{"formula": "YMoO3", "sg": "Pnma", "case": "(001) surface", "xc": "r2SCAN+U", "E_surf [J m-2]": 1.7}
{"formula": "La₆GaSi₂ (101̄0)", "sg": "P6̄2m", "xc": "r2SCAN+rVV10", "work function [eV]": 2.7}
{"formula": "ZrGe₂O₆", "sg": "C2/c", "xc": "r²SCAN", "volume per atom [Å^3/atom]": 14}
{"formula": "Er₄Zr₃O₁₂", "sg": "P1̄", "case": "Er antisite on the Zr site", "xc": "the study of a defect in HSE06 (with r2SCAN's lattice and size correction)", "remark": "4f levels left out", "donor level below the CBM (HSE06) [eV]": 4.86, "HSE06 defect acceptor level above the VBM [eV]": 1.02, "deepest defect transition level measured from the nearer of the VBM and CBM (HSE06) [eV]": 1.02}